{"formula": "reaction Ru(PhEt)(chd)* + O* → Ru(PhEt)* + cyclo[CH(O)CH2CH2CHCHCH]* on Ru(0001) precovered with 7.5 O per nm²", "case": "1.59 nm² cell, PhEt: ethylbenzene, chd: 1,3-cyclohexadiene", "xc": "optB88-vdW//rev-vdW-DF2", "remark": "the same calculation in rev-vdW-DF2 missed its lab check on clean surfaces' barriers; the clean surface's value is doubtful; only an estimate, as no saddle converged; the clean surface's cell may differ in width; it binds differently on the clean surface", "ETS(covered) − ETS(clean), both relative to the gas phase [eV]": 1.82}
{"formula": "the reaction Mo((CH3)3CN)2(N(CH3)2)2* → Mo((CH3)3CN)2(CH3NCH2)(N(CH3)2)* + H* on Mo(110) precovered with 24.0 B per nm²", "case": "1.75 nm² cell", "xc": "optB88-vdW//rev-vdW-DF2", "remark": "the same calculation in rev-vdW-DF2 missed its lab check on clean surfaces' barriers; the barrier may be too high, as the path starts above the reactants' lowest state; the search may have missed a lower arrangement of the layer; it binds differently on the clean surface; the clean surface's cell may differ in width", "ETS(covered) − ETS(clean), both relative to the gas phase [eV]": 1.88}